the rutile RuO2 (001) surface (7.7 Å slab) was studied in PBE, where its density of states within about 0.2 eV of the Fermi level equals 0.485 states/eV per atom.
Within PBE, Ga2NAs (Pmn21) is found to have a density of 5.586 g/cm³, a mean distance to the nearest neighbour of 2.106 Å, a lattice constant a of 3.585 Å, a lattice constant b of 6.438 Å, a lattice constant c of 5.883 Å and a mean distance from Ga to its nearest neighbour of 2.021 Å.
the FeNiS4 (110) surface (P2/m) (5.4 Å slab) was studied in optB88-vdW (remark: doubtful: it includes the strain energy of another functional's geometry), where its surface energy equals 0.64 J/m².
Within LDA, a substitutional Te impurity at the S site (TeS) (next to 3 Pt) in SnPtS2Se2 (P3m1) (substituted fraction x = 1/8) (remark: doubtful: it includes the strain energy of another functional's geometry) is found to have a substitution energy of 0.27 eV.
The (11-20) surface of Co2Pd (P-3m1) (6.4 Å film) was studied in PBEsol, where its density of states within about 0.2 eV of the Fermi level equals 1.023 states/eV per atom, its spin polarisation near the Fermi level equals -61.87 % and its largest spin moment on one atom equals 1.896 μB.
A sheet of ordered AlSe0.5S0.5 was studied in r2SCAN, where its electron affinity equals 3.87 eV.
Within PBEsol, NaO (P-62m) is found to have a static dielectric constant of 5.8.
Li2MnTa3O8 (R3m) was studied in PBEsol, where its formation energy equals -2.36 eV per atom.
Within LDA, a sheet of ordered PtS0.5Se1.5 (Pm) (2L) is found to have a calculated band gap of 0.31 eV.
A (100) film of Fe2Co5 (about 8 Å thick ({310} on the underlying cubic axes), with Ti for the outermost Fe) was studied in RPBE (remark: doubtful), where its net magnetic moment equals 1.30 μB per atom.
the α-NiS (11-20) surface (P6_3/mmc) (6.8 Å slab) was studied in PBE, where its density of states within about 0.4 eV of the Fermi level equals 1.040 states/eV per atom.
the cotunnite-type BaI2 (001) surface (5.4 Å slab) was studied in HSE06@PBE, where its electron affinity equals 2.18 eV.